Simulation summary

Mg-site Nb (Nb_Mg) in MgO (charge 0, spin 3/2, about Oh symmetry, nucleus: Nb with 6 O at 2.21 Å, part of the defect and with the most spin) was studied in hybrid DFT (HSE06) (remark: transition-metal guests' couplings missed their lab check; much of the isotropic part may be the PAW potential's error; the PAW potential put a test molecule's isotropic part far off; the orbital term is left out, and may be large), where its ⁹³Nb isotropic hyperfine coupling constant equals -245 MHz. The Nb–vacancy complex (Nb_Hf–Vac_O) in monoclinic HfO2 in P21/c (charge +2, spin 1/2, on the O site with 3 Hf at a mean 2.08 Å, about C1 symmetry, nucleus: Nb with 6 O at 1.92 to 2.24 Å, part of the defect and with the most spin) was studied in DD-PBE0 on HSE06 geometries (remark: transition-metal guests' couplings missed their lab check; much of the isotropic part may be the PAW potential's error; the PAW potential put a test molecule's isotropic part far off; the orbital term is left out, and may be large), where its ⁹³Nb isotropic hyperfine coupling constant equals 153 MHz.